According to ωB97M-V//ωB97X-D3(BJ), gaseous WS3 (name: tungsten trisulfide) has a contribution of sulfur 3p atomic orbitals to the molecular orbital that loses an electron on vertical ionization of 99 % and a root-mean-square (RMS) radius of the orbital from which the electron is removed in vertical ionization of 2.3 angstrom. At the ωB97M-V//ωB97X-D3(BJ) level, gaseous TiH3(SH) (name: trihydrido(sulfanyl)titanium) shows a contribution of sulfur 3p atomic orbitals to the molecular orbital that loses an electron on vertical ionization of 86 %, a contribution of titanium 3d atomic orbitals to the molecular orbital that loses an electron on vertical ionization of 9 % and a root-mean-square (RMS) radius of the orbital from which the electron is removed in vertical ionization of 1.4 angstrom.